{"formula": "clean InN(11-20) surface", "case": "reaction In(CH3)3(g) → In(CH3)2* + CH3* (dissociative adsorption; In(CH3)2 goes to the N atom and CH3 to the In atom) at two bonded surface atoms (bare In and bare N), 1.40 nm² simulation cell", "xc": "r2SCAN+rVV10", "new In-N bond length in the product [Å]": 2.12, "new C-In bond length in the product [Å]": 2.17}
{"formula": "amorphous Si3N4 with 4.3 NH2 and 4.3 NH per nm²", "case": "reaction N-H* + InMe3 → N-InMe2* + CH4 (first ligand exchange), computational cell spanning 1.16 nm^2", "xc": "r2SCAN+rVV10", "remark": "its edge-sharing tetrahedra may be unusually reactive; one patch of a glass that a learned potential made", "newly formed In–N bond distance in the final state [Å]": 2.12}